Compound & Space group & Case & Functional & Remark & Result \\
\hline
amorphous indium-zinc oxide (2:1 In:Zn) & - & In atom (neighbours O at 2.03, 2.06, 2.09 and 2.10 Å; nearest metal Zn at 2.94 Å; 3.07 Å from the defect) at interstitial H (charge +1; as a hydroxyl; nearest metals In at 2.6 Å, In at 2.7 Å, In at 3.0 Å, In at 3.1 Å and In at 3.1 Å) & LAK ΔSCF on r2SCAN geometries & not checked against measurements; a learned potential made the glass; includes a lasting rearrangement of the glass; without the cell's charged background, about 0.2 eV higher per unit of positive charge & In 3d core-level shift (CLS) from the mean In binding energy in the pristine film -0.05 eV \\
Zn_Si substitutional defect at the (011) twin boundary of MnP-type NiSi & - & GB solute coverage = 3.01 atoms nm⁻² & r2SCAN + Landauer transport & this method missed its lab check on pure metals' clean boundaries; the solute hardly binds there; the solute's site lies off the boundary plane; may not be converged & solute contribution to the specific grain boundary resistance 0.99 fΩ m²; area-normalized resistance 2.83 fΩ m²; electron reflection coefficient R (mean) 61.4 %; specific Landauer conductance (per unit area) 0.2171 ×10¹⁵ S/m² \\
wurtzite GaN & P63mc & O on N's site next to a vacancy of Ga, net spin 1 μB at charge +1 and 2 μB at charge 0 & DD-r2SCAN & the spin is unsure; may be a broken-symmetry spin state; the carrier's state changes on the way, so the curve is extrapolated; the carrier changes its orbital on the way; from an extrapolated curve; such barriers missed their lab check, and real ones can be far lower & height of the crossing point above the initial-state minimum in the configuration coordinate diagram, electron capture at q = +1 1.87 eV \\
Br⁻ loss from gaseous BBr$_3$(thf) upon electron attachment to leave BBr$_2$(thf) & - & thf: tetrahydrofuran & CCSD(T)//ωB97X-D3(BJ) & not checked against measurements & 0 K thermochemical limit for the reaction 0.87 eV \\